Computed values

## zeta-Nb4C3, O on the C site (site 2 of 2), substitution level 1/12
PBEsol results
remark: doubtful: the average over energy may be far from the value at the Fermi level itself, and can even change the other way
average DOS within approximately ±0.4 eV of the Fermi level: 0.358 states/eV per atom

## HgIn2 in I4/mmm, Cd substituting for In, 5.56% Cd
PBEsol results
average DOS within approximately ±0.4 eV of the Fermi level: 0.392 states/eV per atom